Simulation summary

- clean Cu(111) surface versus an a-SiO2 surface with 4.1 OH groups per nm², initial uptake of tetrakis(dimethylamido)hafnium after the inhibitor acetic acid (100 Pa; a full layer wherever it stays), precursor pressure at the surface 10 Pa: transition-state theory on optB88-vdW//r2SCAN+rVV10 (no better than guessing on published processes) (remark: r2SCAN+rVV10 missed its lab check on sticking probabilities; first steps on ideal surfaces, not a film's selectivity; one patch of a glass that a learned potential made; the limits are for a further step that takes 1 s or no time; the slab has a lower form; this approach missed its lab check on selectivity; uptake on Cu(111) is rough; uptake on SiO2 is rough) lower limit of log10 r_uptake(Cu(111)) − log10 r_uptake(SiO2) at 150 °C -16.6, log10(uptake rate on Cu(111) / uptake rate on SiO2) at 150 °C, upper limit -7.6